- cleavage of the Si–O bond by aqueous HF2⁻ in the SiF3-OSi(OH)F2 cluster model of SiO2, 3 additional explicit H₂O, etchant at 1 mol L⁻¹, associative reaction path: ωB97M-V/SMD//B3LYP-D4 (remark: this method missed its lab check) Gibbs free energy barrier at 25 °C (largest rise from the reactants or any preceding minimum) 13.2 kJ mol⁻¹, log10 of the Eyring rate constant per bond (s⁻¹) at 25 °C and 1 M etchant 10.5
- gas-phase reaction ZnFCl → ZnCl + F: ωB97M-V//PBE0-D3(BJ) bond strength as the dissociation enthalpy at T = 298 K 502.6 kJ mol⁻¹, G(products) − G(reactants) at 298 K and 1 bar 463 kJ mol⁻¹, G(products) − G(reactants) at 500 K and 1 bar 435 kJ mol⁻¹, G(products) − G(reactants) at 700 K and 1 bar 408 kJ mol⁻¹